formula & symmetry & case & theory & remark & vacuum work function [eV] \\
\hline
Co$_{3}$Mn(0001) slab & #166 & film thickness 15.8 Å & HLE17 & doubtful & 5.11 \\
ordered Sr$_{0.5}$Ca$_{0.5}$Ga(110) slab & #38 & film thickness 9.1 Å & HSE12 & - & 3.02 \\
VSiTe & P4/nmm & sheet, 2 layers & rMS-RPBEl & - & 4.37 \\
CuIr$_{2}$Sc$_{3}$(100) slab & #65 & film thickness 9.1 Å & r2SCAN+SOC & - & 3.70 \\
PtLa$_{2}$As(110) slab & #63 & film thickness 8.1 Å & MGGAC & - & 2.31 \\
Mn$_{2}$NbS$_{6}$ & #12 & sheet, 1L & r2SCAN+D3(BJ) & - & 5.50 \\
lanthanum monoxide (LaO) & - & (110) film, approximately 10 Å thick, with Lu on the outermost La sites & HISS & doubtful: this k-mesh is coarse for a metal & 2.84 \\
PdCoLaP$_{2}$ & - & (110) film, film thickness ca. 8 Å, Miller indices {100} in the underlying tetragonal lattice, Fe substitution at the outermost Co positions & HSE & - & 3.89 \\
Al$_{2}$LaGe$_{2}$(11$\bar{2}$0) slab & #164 & film thickness 6.4 Å & LDA & - & 3.86 \\
ZnRhSr(010) slab & #62 & film thickness 9.0 Å & HSE & - & 2.99 \\
ScCuIn & P-62m & (10-10) surface, 19.0 Å film & vdW-DF2 & - & 4.03 \\
Pt4Cu5Ge & P-1 & (001) surface, 11.5 Å film & GGA-PBEsol & - & 5.06 \\
TiPdNiAl & F-43m & (110) surface, 10.6 Å film & r²SCAN & - & 4.33 \\
Al$_{5}$Ni$_{3}$Ru$_{2}$(100) slab & #65 & film thickness 4.1 Å & r²SCAN & - & 4.78 \\
ZnTi$_{6}$As$_{2}$(10$\bar{1}$0) slab & #189 & film thickness 17.8 Å & GGA-PBEsol & - & 3.89 \\
InZr$_{5}$(010) slab & #65 & film thickness 13.6 Å & r²SCAN & - & 3.84 \\
CuPt$_{3}$(110) slab & #123 & film thickness 9.7 Å & r²SCAN & - & 5.51 \\
IrZr$_{2}$P(010) slab & #11 & film thickness 7.6 Å & GGA-PBEsol & - & 3.86 \\
Sn$_{2}$PdLa(100) slab & #63 & film thickness 4.5 Å & HISS & - & 3.87 \\
ScCaSb(100) slab & #139 & film thickness 4.5 Å & r²SCAN & - & 3.13 \\
Rh$_{2}$B(010) slab & #62 & film thickness 3.8 Å & r²SCAN & - & 4.73 \\
Ni$_{2}$VGe & - & (010) film, thickness ≈ 8 Å, indices referred to the ordered cell & rev-vdW-DF2 & - & 4.81 \\
Mo$_{5}$V$_{6}$Ti & - & (010) film, parent-cubic {110} orientation, thickness of about 13 Å, with replacement of the outermost vanadium by tantalum & GGA-PBEsol & - & 4.88 \\
In$_{3}$CuIr$_{2}$Mg$_{3}$(10$\bar{1}$0) slab & #189 & film thickness 13.2 Å & vdW-DF-cx & - & 3.85 \\